Computed values

Compound & Symmetry & Case & Theory & Remark & Result \\
\hline
perovskite SrTiO$_3$:Ca (4 Ca_Sr per 8 f.u.) & - & one quasi-random cell, (001) film clamped to the lattice of SrVO3, space group Pm, pseudocubic axes a ≤ b & r²SCAN+rVV10 & this method missed its lab check; the perovskite cell's tilts and polarity may come from its cation order; for one orientation of the dopants; the cell is polar, so this may be a frozen ferroelectric's response; r2SCAN+rVV10 missed a lab check of how strain shifts anatase's soft mode; omits the quantum motion that keeps real SrTiO3 non-polar & soft-mode frequency ω$_s$ in the a direction 100 1/cm; wavenumber of the soft transverse optical phonon polarised along b 42 1/cm; soft-mode frequency ω$_s$ in the c direction 113 1/cm; proportion of the ionic dielectric response along a arising from the soft phonon 0.21; soft-mode fraction of the ionic dielectric tensor component ε$_{ion}$,bb 0.20; soft-mode fraction of the ionic dielectric tensor component ε$_{ion}$,cc 0.22 \\
solid Ti2(C4H11N)4(NtBu)2Cl4 (C4H11N has SMILES CC(C)(C)N) & - & molecular crystal, space group P21/c, 2 formula units per primitive cell & rev-vdW-DF2 & - & average Ti-Cl bond distance 2.567 Å; average Ti-N bond distance 2.075 Å; shortest H···H contact between neighboring molecules 2.06 Å; closest approach of chlorine and hydrogen atoms in different molecules 2.71 Å; closest approach of carbon and hydrogen atoms in different molecules 2.80 Å \\
amorphous mixed oxide of indium, gallium and zinc in the atomic proportions 3:2:1 & - & Zn atom (bonded to 5 O; 3.52 Å from the defect) at an O vacancy (charge +2; the missing O was bonded to 3 In and 1 Ga; nearest metals Ga at 2.1 Å, In at 2.3 Å, In at 2.4 Å, In at 2.8 Å and Zn at 2.9 Å) & HSE06 on r²SCAN geometries & such values missed their lab check; a learned potential made the glass; includes a lasting rearrangement of the glass & electric quadrupole interaction constant C_Q(⁶⁷Zn) 26.8 MHz \\
O interstitial in 1:1:2 (In:Ga:Zn) amorphous In-Ga-Zn oxide & - & at a site where it rests at charge 0 as a peroxide ion, with O bonded to Ga at 2.13 Å, Zn at 2.16 Å, In at 2.22 Å, and O bonded to Ga at 1.91 Å, Zn at 2.10 Å, Zn at 2.11 Å, Fermi level at the conduction band minimum, against ½O2 & DD-PBE0 & a learned potential made the glass; not checked against measurements, and a related check on crystals missed; one site in one model & formation energy in charge state 0 1.21 eV \\
AlN:Y (16.7 cat%), layered hexagonal structure with the layers fixed flat & - & in-plane lattice fixed to that of wurtzite (0001) at -3% biaxial strain, one Al$_{40}$Y$_8$N$_{48}$ special quasirandom structure & r²SCAN+rVV10 & - & cell volume divided by the number of cation sites 23.51 Å^3; lattice constant ratio (c/a) 1.776; mean in-plane stress (tensile positive) -14.7 GPa \\
*H$_2$O → *OH + *H on Ir(111) predosed with oxygen to 5.8 atoms nm⁻² & - & A = 1.03 nm² & harmonic transition-state theory on rev-vdW-DF2 & this method missed its lab check on clean surfaces' barriers; any barrier to entering the layer is left out & log10(reaction probability per collision from the gas) at 300 °C, site blocking by the layer ignored -5.0 \\
Pt & Fm$\bar{3}$m, no. 225 & under [110] uniaxial tensile stress & r2SCAN & a lower, probably false magnetic state was set aside & length of the most stretched Pt–Pt bond at 3.8% tensile strain 2.890 Å; length of the most stretched Pt–Pt bond at 5% tensile strain 2.925 Å \\
clean (010) face of orthorhombic NiSi (Pnma, shortest axis b) & - & C atom (in C4H10AlO; bonded to 3 H and Al) of reacted AlMe2(OiPr) (split into C4H10AlO (on Ni and Si) and CH3 (on Si)), coverage 0.44 × 10¹⁴ cm⁻² & r²SCAN ΔSCF on r²SCAN+rVV10 geometries & its lab check passed, but had no case like this; the thin slab distorts; the surface is metastable, as it has a lower form; other products may be lower & C 1s XPS peak position on a Fermi-referenced binding-energy scale calibrated with one measured line 283.31 eV \\
the aqueous cleavage of the Si-Cl bond of Si(OSiH3)(OH)2-Cl (a cluster model of SiO2 with leftover Cl) by HF2⁻ & - & 3 further explicit waters, etchant at 1 mol/L, associative path & r²SCAN-D4/SMD//B3LYP-D4 & this method missed its lab check; the change with temperature is unreliable & log10 of the per-bond transition state theory rate in s⁻¹ at 80 °C in 1 M etchant 7.8 \\
H–Si(100)(2×1) with one Si–H bond per dimer atom & - & Al atom (in C6H19AlN3; bonded to 3 N, and to Si of the surface) of reacted Al(NMe2)3 (turned into C6H19AlN3 (with H from the slab, on Si)), coverage 0.85 × 10¹⁴ cm⁻² & r²SCAN on r²SCAN+rVV10 geometries & other products may be lower & ground-state Bader charge of Al 2.31 e; Al Bader charge (core-hole state, incl. hole charge) 1.96 e; ΔN$_{Bader}$ of the adsorbate (core-hole state minus ground state, overestimates charge transfer) 0.91 \\
Y-doped wurtzite Al$_{0.67}$Sc$_{0.33}$N with Y on 16.7% of cation sites & - & (0001) growth plane, +2% biaxial strain, disorder represented by a single quasi-random Al$_{24}$Sc$_{16}$Y$_8$N$_{48}$ supercell & r²SCAN+rVV10 & not checked against measurements & ε$_{11}$^S (static, ⊥ c) 11.02; c-axis static dielectric constant, strain-clamped 18.51 \\
In in place of one Ni atom 0.7 Å below the Ni-terminated δ-Ni2Si(100) surface & - & axes b < a < c, In relaxes off the site & rev-vdW-DF2 & - & In height above the topmost atoms of the clean surface 0.89 Å; off-site displacement of In 1.57 Å; shortest In–Ni distance 2.66 Å; shortest In–Si distance 2.70 Å; Bader charge of the indium atom 0.37 e; maximum displacement of the host atoms 0.23 Å \\